Q: What does PBE+D3(BJ) give for VReS2Te2 [P-6m2, No. 187] (+1.5% biaxial strain in the (0001) plane)?
A: The ε_zz (z normal to the (0001) plane) is -0.794 %.

Q: What does DFT (PBEsol) give for Cu2InAlO4 [P-3m1] (+0.8% biaxial strain in the (0001) plane)?
A: The ε_zz (z normal to the (0001) plane) is -0.395 %.

Q: What does DFT (PBE) give for CdZnO2 [P3m1] (+1% biaxial strain in the (0001) plane)?
A: The ε_zz (z normal to the (0001) plane) is -0.942 %.

Q: What does DFT (PBE) give for Pt2NiCu3 [P-3m1, No. 164] (+1% biaxial strain in the (0001) plane)?
A: The ε_zz (z normal to the (0001) plane) is -0.849 %.

Q: What does DFT (PBEsol) give for CoNiSi4 [R-3m, No. 166] (-2.4% biaxial strain in the (0001) plane)?
A: The ε_zz (z normal to the (0001) plane) is 1.812 %.

Task: estimate the DFT (PBE) result for ordered InAs0.5Sb0.5 [P3m1, No. 156] (+1% biaxial strain in the (0001) plane).
Answer: ε_zz (z normal to the (0001) plane) -0.509 %

Q: What does r2SCAN meta-GGA give for TaMoCSi [R3m, No. 160] (-0.8% biaxial strain in the (0001) plane)?
A: The ε_zz (z normal to the (0001) plane) is 0.984 %.

Task: estimate the DFT (PBE) result for ordered AlP0.5As0.5 [R3m, No. 160] (-2% biaxial strain in the (0001) plane).
Answer: ε_zz (z normal to the (0001) plane) 1.021 %

Task: estimate the DFT (PBE) result for InBP2 [R3m, No. 160] (-3.6% biaxial strain in the (0001) plane).
Answer: ε_zz (z normal to the (0001) plane) 2.006 %

Q: What does DFT-LDA give for ordered Ga0.75Al0.25N [P3m1, No. 156] (+0.5% biaxial strain in the (0001) plane)?
A: The ε_zz (z normal to the (0001) plane) is -0.245 %.

Task: estimate the rVV10 result for Ge2As2Te5 [P-3m1, No. 164] (-1.2% biaxial strain in the (0001) plane).
Answer: ε_zz (z normal to the (0001) plane) 1.267 %

Q: What does PBE+D3(BJ) give for ZrPtSe4 [P-3m1, No. 164] (-0.8% biaxial strain in the (0001) plane)?
A: The ε_zz (z normal to the (0001) plane) is 0.570 %.